First-principles data

Crystal  Symmetry  Case  Theory  Remark  Electron affinity χ [eV]
nickel vanadium oxide (Ni₂V₂O₇)  C2/m  (010) facet, Ni-terminated, with 2 O beneath, from the bulk band edges  DFT-HSE06  -  4.59
BaZnGeSe₄  Ama2  (100) facet, terminated by a half-occupied layer of Ba, with Se beneath, from the bulk band edges  DFT-HSE06  -  2.14
Th2S3-type Ti₂O₃  -  (100) facet, O-terminated, with Ti beneath, from the bulk band edges  r²SCAN+U  -  3.75
Sb₂S₃  P2₁/m  (011) facet, S-terminated, with S and S beneath, from the bulk band edges  r²SCAN+rVV10  -  4.63
barium thulium indium selenide (Ba₂TmInSe₅)  Cmc2₁  (100) facet, terminated by a half-occupied layer of Ba₂TmInSe₅, with Ba₂TmInSe₅ beneath, from the bulk band edges  DFT-HSE06  4f levels left out  3.19
CdAl4O7  C2/c  (111) surface, ending in Cd over Al, from the bulk band edges  DFT-HSE06  -  3.76
strontium calcium oxide (Sr₅CaO₆)  C2/m  (101̄) facet, Sr₅CaO₆-terminated, with Sr₅CaO₆ beneath, from the bulk band edges  DFT-HSE06  -  -0.21
gold vanadium sulfide (AuV₂S₄)  Imm2  (031) facet, V-terminated, with S and S beneath, from the bulk band edges  DFT-r2SCAN  -  5.35
calcium copper fluoride (Ca₂CuF₈)  C2/m  (110) facet, F-terminated, with F and Cu beneath, from the bulk band edges  DFT-r2SCAN  The electron affinity lies outside the usual range, so it may be wrong  9.11
ordered Sr₀.₅Ca₀.₅TiO₃  Pmc2₁  (100) facet, CaO-terminated, with O beneath, from the bulk band edges  DFT-HSE06  -  1.25
ordered InAs₀.₂₅P₀.₇₅  P4̄3m  (110) facet, In₂P₂-terminated, with In₂AsP beneath, from the bulk band edges  r²SCAN+rVV10  -  4.51
Sc₂TeSe₂  Immm  (011) facet, Se-terminated, with Sc beneath, from the bulk band edges  DFT-HSE06  -  4.39
strontium iron ruthenium oxide (Sr₂FeRuO₆)  C2/m  (201̄) facet, terminated by a half-occupied layer of Fe, with SrO₂ beneath, from the bulk band edges  DFT-HSE06  -  2.50
K₂InCl₅·H₂O  Pnma  (100) facet, terminated by 2 H, with O, Cl and 2 Cl beneath, from the bulk band edges  DFT-r2SCAN  -  2.98
tetragonal Ru₂Ge₃  -  (102) facet, Ge-terminated, with Ge and Ge beneath, from the bulk band edges  DFT-HSE06  -  3.62
lanthanum titanium oxide (La₂Ti₂O₇)  Cmc2₁  (010) facet, O-terminated, with LaO beneath, from the bulk band edges  DFT-HSE06  -  3.03